Computed values

AgBS2 [R3c], at 300 K; DFT (r2SCAN); frequency below which heat is carried in 100 nm grains (50%): 28 cm-1
orthorhombic CsVO3 (caesium metavanadate) [Pbcm], evaluated at temperature T = 300 K; DFT (r2SCAN); frequency below which heat is carried in 100 nm grains (50%): 238 cm-1
sodalite-type Mg4N12P6S, evaluated at temperature T = 600 K; DFT (r2SCAN); frequency below which heat is carried in 100 nm grains (50%): 121 cm-1; frequency below which heat is carried in 100 nm grains (90%): 328 cm-1
SrMg3(CO3)4 [R32], at 300 K; DFT (r2SCAN); frequency below which heat is carried in 100 nm grains (50%): 102 cm-1; frequency below which heat is carried in 100 nm grains (90%): 226 cm-1
triclinic CsO8PtS2 [P-1], evaluated at temperature T = 300 K; DFT (r2SCAN); frequency below which heat is carried in 100 nm grains (50%): 54 cm-1
K2CoV2O7 [P-421m], at 300 K; r2SCAN+U; frequency below which heat is carried in 100 nm grains (90%): 317 cm-1
tetragonal BaC4O4 (barium squarate) [I4/mcm], evaluated at temperature T = 600 K; DFT (r2SCAN); frequency below which heat is carried in 100 nm grains (90%): 226 cm-1
Sm2O3 [Ia-3], at 300 K; DFT (r2SCAN); frequency below which heat is carried in 100 nm grains (50%): 65 cm-1; frequency below which heat is carried in 100 nm grains (90%): 140 cm-1